First-principles data

## monoclinic HfO2, Ti substitutional on Hf adjacent to a Sr substitutional on Hf, charge -1, spin 1/2, about C1 symmetry, nucleus: O with 1 O at 2.12 Å and 3 Hf at 2.13 to 2.20 Å, with the most spin
HSE06 results
remark: this charge is never the stable one
smallest-magnitude principal value of the ¹⁷O hyperfine tensor: 22.9 MHz
principal component of A(¹⁷O) with the second-largest magnitude: 24.0 MHz
¹⁷O HFC principal value Aii (greatest in magnitude): -264 MHz
core correction A1c to the ¹⁷O Fermi-contact hyperfine coupling: 82.2 MHz

## alpha-Al2O3, Ru substitutional on Al, charge 0, spin 1/2, about C3 symmetry, nucleus: O with 4 Al at 1.84 to 1.99 Å, 4.38 Å from the atom with the most spin, mean of 3 alike
HSE06 results
smallest-magnitude principal value of the ¹⁷O hyperfine tensor: -0.94 MHz
principal component of A(¹⁷O) with the second-largest magnitude: -0.95 MHz
¹⁷O HFC principal value Aii (greatest in magnitude): -2.02 MHz
core correction A1c to the ¹⁷O Fermi-contact hyperfine coupling: 0.16 MHz

## baddeleyite (ZrO2), O self-interstitial adjacent to a Hf substitutional on Zr, charge -1, spin 1/2, about C1 symmetry, nucleus: O with 1 Hf at 2.05 Å and 2 Zr at 2.07 to 2.12 Å, 4.48 Å from the atom with the most spin
HSE06 results
remark: this charge is never the stable one
smallest-magnitude principal value of the ¹⁷O hyperfine tensor: -2.09 MHz
principal component of A(¹⁷O) with the second-largest magnitude: -2.24 MHz
¹⁷O HFC principal value Aii (greatest in magnitude): -11.3 MHz
core correction A1c to the ¹⁷O Fermi-contact hyperfine coupling: 2.40 MHz